Ba4SbTe2Br (space group I4/mmm), (100) surface, 13.8 Å film | HSE06 | electron affinity (EA) 2.3 eV
fluorite-type RaF2, (110) surface plane, film 6.7 angstroms in thickness | r2SCAN | electron affinity (EA) 0.5 eV
Ag3Br2Cl2 (space group P-1), (100) surface plane, film 7.8 angstroms in thickness | r2SCAN | electron affinity (EA) 6.3 eV
BeCdSe2 (space group Pmn21), (100) surface, 9.7 Å film | mTASK | electron affinity (EA) 2.5 eV
Pb2SnSeTe2 (space group P3m1), (11-20) surface plane, film 4.4 angstroms in thickness | MS0 | electron affinity (EA) 3.5 eV
Ba2HgO2Br2 (space group C2/m), (010) surface, 4.2 Å film | HISS+SOC | electron affinity (EA) 2.0 eV
LaAgF4 (space group P4/mmm), (101) surface plane, film 13.2 angstroms in thickness | PBEsol | electron affinity (EA) 3.4 eV
CdHg2SeO6 (space group P-1), (001) surface plane, film 13.9 angstroms in thickness | HSE06 | electron affinity (EA) 5.5 eV
Ga2Al3N5 (space group C2/m), (001) surface plane, film 9.2 angstroms in thickness | HSE06 | electron affinity (EA) 2.6 eV
Ge2PtS2Te2, neutral Pt vacancy in a sheet, 35-atom cell | HSE06 | electron affinity (EA) 5.2 eV
pyrite-type GeN2, (001) surface plane, film 11.7 angstroms in thickness | PBEsol | electron affinity (EA) 3.8 eV
RbLuO2 (space group P63/mmc), (11-20) surface plane, film 5.1 angstroms in thickness | r2SCAN | electron affinity (EA) 1.1 eV
Hg5S2Te3 (space group I-4m2), (100) surface plane, film 6.7 angstroms in thickness | PBEsol (remark: doubtful: the cell's symmetry or starting geometry may have kept it from a lower structure) | electron affinity (EA) 4.6 eV
HfZrAs2S2 (space group Imm2), (100) surface plane, film 3.6 angstroms in thickness | HSE06 | electron affinity (EA) 3.9 eV
Hg3S2Te (space group Cc), (010) surface plane, film 19.4 angstroms in thickness | HSEsol | electron affinity (EA) 5.0 eV
BaZnP, (010)-cut slab, ca. 12 Å thick, in the ordered crystal's own setting, outermost Zn sites occupied by Cu | r2SCAN | electron affinity (EA) 2.0 eV
NbPo2H (space group R3m), sheet, 3 layers | MS-B86bl | electron affinity (EA) 3.5 eV
Cu2CrSe4 (space group P-42m), sheet, 1 layer | r2SCAN+rVV10 | electron affinity (EA) 4.9 eV
SrCa5O6 (space group C2/m), (010) surface plane, film 15.4 angstroms in thickness | r2SCAN+D3(BJ)-ATM | electron affinity (EA) 1.1 eV
GaAlCl4 (space group P21/c), (001) surface plane, film 9.4 angstroms in thickness | HSE12 | electron affinity (EA) 2.1 eV
Fr2ScAgCl6 (space group Fm-3m), (110) surface plane, film 14.7 angstroms in thickness | PBEsol | electron affinity (EA) 3.4 eV
SrPb2Te3 (space group P-3m1), (11-20) surface plane, film 11.5 angstroms in thickness | PBEsol | electron affinity (EA) 3.5 eV
VPtSe4, P substituting for Se (site 3 of 4) in a sheet, 12.5% P | LDA+U | electron affinity (EA) 5.0 eV
CuGePS (space group R3m), (11-20) surface plane, film 3.7 angstroms in thickness | SOGGA | electron affinity (EA) 4.1 eV
PbO2 (space group Pnma), (001) surface plane, film 8.5 angstroms in thickness | PBEsol (remark: doubtful: the cells may differ in a second way, such as a distortion that only some of them made, so their differences needn't come from the stated change) | electron affinity (EA) 7.6 eV
SrO (space group P63/mmc), (10-11) surface plane, film 9.0 angstroms in thickness | N12-SX | electron affinity (EA) 2.1 eV; vs measured: SrO (Fm-3m): electron affinity = 1 eV
InGaSSe, Mg_Ga in a sheet, on 1 of 9 sublattice sites | SOGGA | electron affinity (EA) 5.2 eV
KNa2VSe4 (space group I-42m), (100) surface, 11.2 Å film | r2SCAN | electron affinity (EA) 4.6 eV
FrSnAs (space group P63mc), (10-10) surface plane, film 3.7 angstroms in thickness | BEEF-vdW | electron affinity (EA) 3.2 eV
MgCuP (space group P4/nmm), (001) surface plane, film 6.1 angstroms in thickness | PBEsol | electron affinity (EA) 2.9 eV
LiO (space group Pnma), (001) surface, 15.4 Å film | rVV10 | electron affinity (EA) 2.3 eV
Ag3PSe4 (space group Pmn21), (100) surface plane, film 11.8 angstroms in thickness | LDA | electron affinity (EA) 4.7 eV